Computed values

Q: What does RPBE give for Cl grain-boundary diffusion in fcc Rh along the Σ5 (210)[001] symmetric tilt boundary (remark: the same calculation in r2SCAN missed its lab check)?
A: The diffusion barrier of the Cl_RhV_Rh pair along [001] is 1.25 eV, the diffusion barrier of the Cl_RhV_Rh pair along [1-20] is 1.63 eV, the chlorine interstitial or interstitialcy migration barrier in the [001] direction is 0.30 eV and the chlorine interstitial or interstitialcy migration barrier in the [1-20] direction is 1.03 eV.